First-principles data

According to a mean-field microkinetic model on optB88-vdW//rev-vdW-DF2 (worse than guessing on published processes), thermal atomic layer deposition of rhodium on Rh(111) with Rh(EtCp)(chd) as the precursor and N₂H₄ as the co-reactant (doses: 10 Pa for 2 s then 100 Pa for 10 s, with 5 s purges, chd: 1,3-cyclohexadiene) (remark: this model missed its lab check; the model has no sink for the precursor's carbon, so any that stays limits growth) has a lowest temperature of the ALD window (scanned from 50 to 400 °C) of 325 °C.

According to optB88-vdW//PBE0-D3(BJ), the gas-phase reaction AlH(CH3)F → AlF + CH4 (remark: not checked against measurements) has a reaction enthalpy at 298 K of 43.0 kJ/mol.

At the HSE06 ΔSCF on r2SCAN+rVV10 geometries level, a C atom (bonded to 3 H and Al; one of 2 alike) of intact adsorbed AlMe2Cl on amorphous SiO2 with 4.1 Si-CH3 per nm² (coverage 0.69 per nm²) (remark: not checked against measurements; one small patch, and a learned potential made the glass) shows a core-level C 1s binding-energy shift (relative to C bonded to 3 H and Al in gaseous AlMe2Cl) of -2.08 eV.

At the HSE06 on r2SCAN geometries level, Ti substituting for Si at the Si core of an intrinsic (vacancy-type) Frank partial in CSi (space group P6₃mc, #186) (4H polytype, b = 1/4[0001], u = ⟨11-20⟩, stacking-fault plane (0001), lowest-energy core model found, linear defect density 1 per 12.3 Å) (remark: the same calculation in r2SCAN missed its lab check in Si; the clean core has a lower form, which was corrected for) shows a binding energy to the dislocation (positive if they attract, Fermi level 0.59 eV above the valence band) of 1.53 eV and a binding energy to the dislocation (positive if they attract, Fermi level 2.27 eV above the valence band) of 1.10 eV.